Simulation summary

Calculations on Sc3RhGaAl2SnGe (space group Ima2) with PBEsol+DMFT yield a largest lasting moment of a d shell in the paramagnet of 0.034 μB, a largest instantaneous moment of a d shell of 1.155 μB and a mass enhancement of the quasiparticles of 1.009.
With PBEsol+DMFT, we obtain for MnFeCo3PtNi2 (space group P2/m) (+1.2% (001) biaxial strain) a largest lasting moment of a d shell in the paramagnet of 3.294 μB and a largest instantaneous moment of a d shell of 3.519 μB.
With PBEsol+DMFT, we obtain for CuCo5 (space group Cmmm) (+2.25% (100) biaxial strain) a largest lasting moment of a d shell in the paramagnet of 1.260 μB, a largest instantaneous moment of a d shell of 1.738 μB and a mass enhancement of the quasiparticles of 3.095.
With PBEsol+DMFT, we obtain for Sr6FeCoC8 (space group P-1) a largest lasting moment of a d shell in the paramagnet of 1.098 μB, a largest instantaneous moment of a d shell of 1.786 μB and a mass enhancement of the quasiparticles of 2.294.
Calculations on YCuO3 (space group Pm-3m) (lattice parameters set to LaCuO3 values) with PBEsol+DMFT yield a largest lasting moment of a d shell in the paramagnet of 0.100 μB, a largest instantaneous moment of a d shell of 0.947 μB and a mass enhancement of the quasiparticles of 1.306.
Calculations on TiTa2SiC4 (space group R3m) with PBEsol+DMFT yield a largest lasting moment of a d shell in the paramagnet of 0.063 μB, a largest instantaneous moment of a d shell of 1.486 μB and a mass enhancement of the quasiparticles of 1.025.
Calculations on V3Ir3Ge2Si (space group P-62m) (lattice parameters set to Nb3Ir3Ge2Si values) with PBEsol+DMFT yield a largest lasting moment of a d shell in the paramagnet of 1.768 μB, a largest instantaneous moment of a d shell of 2.463 μB and a mass enhancement of the quasiparticles of 3.390.
With PBEsol+DMFT, we obtain for CoPdPt (space group Imm2) a largest lasting moment of a d shell in the paramagnet of 1.615 μB, a largest instantaneous moment of a d shell of 1.916 μB and a mass enhancement of the quasiparticles of 3.316.
With PBEsol+DMFT, we obtain for HfVNi4 (space group Pmmn) a largest lasting moment of a d shell in the paramagnet of 0.154 μB, a largest instantaneous moment of a d shell of 1.875 μB and a mass enhancement of the quasiparticles of 1.316.
Calculations on Fe3GaAl2 (space group P4/mmm) with PBEsol+DMFT yield a largest lasting moment of a d shell in the paramagnet of 0.619 μB, a largest instantaneous moment of a d shell of 1.754 μB and a mass enhancement of the quasiparticles of 1.771.
With PBEsol+DMFT, we obtain for Cu2CoAl2 (space group I4/mmm) a largest lasting moment of a d shell in the paramagnet of 0.755 μB, a largest instantaneous moment of a d shell of 1.512 μB and a mass enhancement of the quasiparticles of 2.101.
With PBEsol+DMFT, we obtain for Zr2Pd2InBi (space group I-42d) a largest lasting moment of a d shell in the paramagnet of 0.005 μB and a largest instantaneous moment of a d shell of 0.795 μB.